First-principles data

* Th3Si2 (P4/mbm): r2SCAN meta-GGA bulk modulus B_0 92 GPa
* ScNiSi3 (Cmmm, no. 65): r2SCAN meta-GGA bulk modulus B_0 135 GPa
* TaNi2 (Fd-3m, no. 227): r2SCAN meta-GGA bulk modulus B_0 241 GPa
* NiCu2ZnSb2 (R3m, no. 160): r2SCAN meta-GGA bulk modulus B_0 105 GPa
* ReO3-type UO3: r²SCAN+U bulk modulus B_0 163 GPa
* TiTa3B2N2 (Amm2, no. 38): r2SCAN meta-GGA bulk modulus B_0 308 GPa
* CrCoB (Pnma): DFT (PBE) bulk modulus B_0 295 GPa
* SmRu2Si2 (I4/mmm): DFT (PBE) bulk modulus B_0 143 GPa
* Ta3NbIrPt3 (Pmm2, no. 25), non-spin-polarized: DFT (PBE) bulk modulus B_0 246 GPa
* scheelite CaWO4: r2SCAN meta-GGA bulk modulus B_0 85 GPa; vs experiment: bulk modulus 80.54 GPa (tetragonal, 293 K, Hill average of measured adiabatic single-crystal elastic constants)
* LuPtAs (P63/mmc, no. 194): r2SCAN meta-GGA bulk modulus B_0 127 GPa
* Rb2MnF5 (P4/mmm, no. 123): r²SCAN+rVV10 bulk modulus B_0 27 GPa
* ZrCo3B2 (P6/mmm, no. 191): r2SCAN meta-GGA bulk modulus B_0 263 GPa
* TiNbSe2 (P-3m1, no. 164): r2SCAN meta-GGA bulk modulus B_0 138 GPa
* GdIr2B2 (Fddd, no. 70): r2SCAN meta-GGA bulk modulus B_0 208 GPa
* NbVS2 (P21/m), no spin: r2SCAN meta-GGA bulk modulus B_0 147 GPa
* Y3NiPd2Al3 (P-62m, no. 189): r2SCAN meta-GGA bulk modulus B_0 100 GPa
* PtZnPb (Pnma, no. 62): r2SCAN meta-GGA bulk modulus B_0 98 GPa
* NbTcN (P4/nmm, no. 129), non-spin-polarized: r2SCAN meta-GGA bulk modulus B_0 316 GPa
* Ta3Ni4IrPt2 (Pmmn, no. 59): r2SCAN meta-GGA bulk modulus B_0 241 GPa
* MgMnSe2 (P-4m2, no. 115): r2SCAN meta-GGA bulk modulus B_0 51 GPa
* GdBi2O4Br (P4/mmm): r2SCAN meta-GGA bulk modulus B_0 73 GPa
* Cs2Sc2Sn3O10 (C2/m, no. 12), non-spin-polarized: r2SCAN meta-GGA bulk modulus B_0 104 GPa
* Ce3TiBi5 (P63/mcm, no. 193): r²SCAN+rVV10 bulk modulus B_0 60 GPa